First-principles data

Calculations on an O vacancy near the interface of HfO2/SiO2 on Si(001) (model 2) (0.5 Å into the Si from interface 1, the upper (001) face of Si against SiO2, total charge 0, reaction: Si-Si + H2O → Si-OH + H-Si) with DFT-HSE06 (remark: one path at one site in one model; not checked against measurements) yield a formation energy of the initial state from the neutral site and gas-phase H₂O of -0.26 eV, an apparent reaction barrier measured from the isolated neutral site and gaseous H₂O of 1.19 eV and a FS energy referenced to the separated reactants, neutral site and gas-phase H₂O of -0.44 eV.
Calculations on V_O near the interface of HfO₂/SiO₂ on Si₀.₇₅Ge₀.₂₅(001) pseudomorphically strained to Si (1.2 Å into the amorphous SiO2 from interface 1, the upper (001) face of Si0.75Ge0.25 against SiO2, total charge 0, reaction: Si-Si + H2O → Si-OH + H-Si) with r2SCAN+rVV10 (remark: one path at one site in one model; may include a change elsewhere in the stack; not checked against measurements) yield a formation energy of the initial state from the neutral site and gas-phase H₂O of -0.46 eV, an apparent reaction barrier measured from the isolated neutral site and gaseous H₂O of 0.16 eV and a FS energy referenced to the separated reactants, neutral site and gas-phase H₂O of -2.37 eV.
With DFT-r2SCAN, we obtain for a regular Si-O bond near the interface of SiO2 on Si(001) (0.5 Å into the Si from interface 1, total charge 0, reaction: Si-O + H2O → Si-OH + H-O) (remark: one path at one site in one model; not checked against measurements) a formation energy of the initial state from the neutral site and gas-phase H₂O of -0.26 eV, an apparent reaction barrier measured from the isolated neutral site and gaseous H₂O of 1.25 eV and a FS energy referenced to the separated reactants, neutral site and gas-phase H₂O of 0.49 eV.
Calculations on a near-interface Si-O bond (regular, non-defective) in the SiO₂/Si₀.₅Ge₀.₅(001) stack, Si₀.₅Ge₀.₅ strained to Si (0.6 Å into the Si0.5Ge0.5 from interface 1, total charge 0, reaction: Si-O + H2O → Si-OH + H-O) with DFT-HSE06 (remark: one path at one site in one model; not checked against measurements) yield a formation energy of the initial state from the neutral site and gas-phase H₂O of 0.22 eV, an apparent reaction barrier measured from the isolated neutral site and gaseous H₂O of 1.79 eV and a FS energy referenced to the separated reactants, neutral site and gas-phase H₂O of 1.22 eV.